With r²SCAN+rVV10, we obtain for Sr2GeMoO6 in P4/mmm (wavelength: 633, thickness: 10) a spectrally averaged (700–1350 nm) volume-normalised absorption of a small nanosphere in water of 18.3 μm² per μm³ and a mean imaginary relative permittivity ε″ due to interband transitions in the 800–2500 nm range of 3.7. Calculations on Bi4Sc2In6Ga4O21 in Cm, #8 with DFT (r2SCAN) yield a spectrally averaged (700–1350 nm) volume-normalised absorption of a small nanosphere in water of 30.5 μm² per μm³ and a spectrally averaged (400–700 nm) volume-normalised absorption of a small nanosphere in water of 14.3 μm² per μm³. With DFT (r2SCAN), we obtain for AlTi2O4 in Fd-3m, #227 a spectrally averaged (700–1350 nm) volume-normalised absorption of a small nanosphere in water of 13.6 μm² per μm³ and a spectrally averaged (400–700 nm) volume-normalised absorption of a small nanosphere in water of 37.8 μm² per μm³. Calculations on Mg3TiO4 in Pm-3m with DFT (r2SCAN) yield a spectrally averaged (700–1350 nm) volume-normalised absorption of a small nanosphere in water of 17.8 μm² per μm³ and a spectrally averaged (400–700 nm) volume-normalised absorption of a small nanosphere in water of 14.0 μm² per μm³. With DFT (r2SCAN), we obtain for Sr2LaZnTe2 in P-3m1, #164 (wavelength: 633, thickness: 10) a spectrally averaged (700–1350 nm) volume-normalised absorption of a small nanosphere in water of 18.3 μm² per μm³ and a mean imaginary relative permittivity ε″ due to interband transitions in the 800–2500 nm range of 15.5.